Simulation summary

| Crystal | Symmetry | Theory | Remark | Result |
|---|---|---|---|---|
| Ag<sub>2</sub>RhMg<sub>6</sub> | P-3m1, #164 | PBEsol | - | B<sub>0</sub> 62 GPa |
| Al<sub>3</sub>ScBa<sub>6</sub>O<sub>12</sub> | Amm2, #38 | r2SCAN | doubtful: the cell and its end members may not have kept one structure | alloy formation enthalpy from the I4/mmm parent compounds Ba<sub>3</sub>Al<sub>2</sub>O<sub>6</sub> and Ba<sub>3</sub>Sc<sub>2</sub>O<sub>6</sub> 0.069 meV atom⁻¹ |